r2SCAN+U predicts that NaNpSn₂Cl₈ in P1̄ has a sizes of spin moments (with spin-orbit coupling, Np) of 3.58 μB and a net spin moment (with spin-orbit coupling) of 3.88 μB per formula unit.
r²SCAN gives MgMn₂Au₉ in P4/mmm a sizes of spin moments (with spin-orbit coupling, Mn) of 4.39 μB.
r²SCAN gives Fr₂Np₃O₈(TeO₃)₂ in P1̄ a sizes of spin moments (with spin-orbit coupling, Np) of 0.75 μB.
r2SCAN+rVV10 gives Ce₂SbBr₂ in P3̄m1 a sizes of spin moments (with spin-orbit coupling, Ce) of 1.14 μB.